At the MACE-MPA-0 (machine-learned potential) level, B5N3As2 [Cm, monoclinic] (biaxial ε∥ = -1%, (001) plane) (remark: doubtful: it relaxed to a cell whose proportions differ from the given one's by over 8%) shows a strain energy per atom of 1.736 meV/atom and a mean in-plane normal stress in the tension-positive convention of -3.143 GPa.
According to PET-OMAD-S (machine-learned potential), PbZrO3 [P21/m, monoclinic] (-1.2% [010] uniaxial strain) has a strain energy per atom of 0.847 meV/atom and a uniaxial stress (+ tensile, − compressive) of -1.686 GPa.
According to r2SCAN meta-GGA, Cs2ScI5 [P4/mmm, tetragonal] (+1.5% [001] uniaxial strain) has a strain energy per atom of 0.961 meV/atom and a uniaxial stress (+ tensile, − compressive) of 0.423 GPa.
According to PET-MAD-S 1.6 (machine-learned potential), Co2AlSi2 [P-3m1, trigonal] ([1-100]–[11-20] shear strain: +2.25%) has a strain energy per atom of 2.127 meV/atom and a tangential stress of 2.544 GPa.